DFT results

At the r2SCAN+rVV10 level, a free-standing (111) film of 5 cation layers cut from cubic (Fm-3m) HfO2 (in-plane lattice relaxed, with areas as cut, bare, held to its symmetry) (remark: not checked against measurements; keeps its phase only while its symmetry is held) shows a lower principal in-plane strain from the bulk's lattice (positive if tensile) of -2.36 %, a higher principal in-plane strain from the bulk's lattice (positive if tensile) of -2.36 % and an energy gained by relaxing the in-plane lattice of 40.2 meV per cation.